When monoclinic Au2PbO5 (space group C2/c) is calculated with r2SCAN+rVV10, the formation energy is -0.4 eV per atom.
We ran r2SCAN+rVV10 on triclinic NbAs3O3 (space group P-1) (without spin polarization) and found that its formation energy is -1.5 eV per atom.
We ran r2SCAN+U on Y2CuMnO5 (space group Pmn21) and found that its density is 5.05 g/cm³ and its energy above competing phases is 15 meV/atom.
When MnIr2B (space group R3m) is calculated with DFT-r2SCAN, the formation energy is -0.3 eV per atom.
We ran r2SCAN+rVV10 on MgMn2Te3 (space group P4/nmm) and found that its net magnetic moment is 0.0 μB per atom.
We ran r2SCAN+rVV10 on monoclinic Sn2SbO6 (space group Cc) and found that its net magnetic moment is 0.0 μB per atom.
When tetragonal ScCa4AsS4 (space group P4/nmm) is calculated with DFT-r2SCAN, the net magnetic moment is 0.0 μB per atom.
When monoclinic Ni2Bi2S5 (space group C2/m) is calculated with r2SCAN+rVV10, the net magnetic moment is 0.0 μB per atom.
When cubic V4ZnS8 (space group F-43m) is calculated with DFT-r2SCAN, the density is 3.75 g/cm³, the energy above competing phases is -22 meV/atom and the cohesive energy is 4.51 eV/atom.
We ran DFT-r2SCAN on GaAl2BN4 (space group P21) and found that its energy above competing phases is 52 meV/atom and its cohesive energy is 5.69 eV/atom.
When Al4Ge3 (space group P-4) is calculated with DFT-r2SCAN, the formation energy is 0.0 eV per atom.
We ran DFT-r2SCAN on orthorhombic Mn2ZnS3 (010) (space group Cmc2_1) and found that its surface energy is 0.6 J/m².
We ran DFT-PBEsol on tetragonal Nb6CrO4 (space group P4/mmm) and found that its formation energy is -1.4 eV per atom.
When orthorhombic Cu2Ru5Hf (space group Pma2) is calculated with DFT-r2SCAN, the volume is 14 Å³ per atom.
When orthorhombic PBr5 (space group Pmmn) is calculated with r2SCAN+rVV10, the density is 3.58 g/cm³ and the cohesive energy is 2.16 eV/atom. Measurements on PBr5 (orthorhombic, Pbcm) find a density of 3.61 g/cm³ (298 K).
We ran DFT-r2SCAN on orthorhombic GaMoB (space group Cmcm) and found that its bulk modulus is 226 GPa.
When orthorhombic Al27Fe7N34 (space group C222) is calculated with DFT-HSE06, the calculated band gap is 2.2 eV.
When NbCrP3 (space group C2/m) is calculated with r2SCAN+rVV10, the formation energy is -0.6 eV per atom.
When orthorhombic VFe4Se5 (space group C222_1) is calculated with r2SCAN+rVV10, the calculated band gap is 0.2 eV.
When tetragonal CoZn2O4 (space group I-42d) is calculated with r2SCAN+U, the net magnetic moment is 0.0 μB per atom.
We ran the RPA on formation and cohesion (on r2SCAN's orbitals) on PIO4 (space group I-4) and found that its formation energy by the RPA is -1.32 eV per atom and its cohesive energy by the RPA is 3.71 eV per atom.
We ran r2SCAN linear response, Monte Carlo on cubic IrCoMnSi (space group F-43m) (transition: Curie) and found that its Curie temperature by linear response is 1208 K.
When trigonal SnPdGe (space group P3m1) is calculated with DFT-r2SCAN, the net magnetic moment is 0.0 μB per atom.
We ran DFT-r2SCAN on rhombohedral Mn3Ti2Zr (01-15) (space group R3m) and found that its surface energy is 1.9 J/m².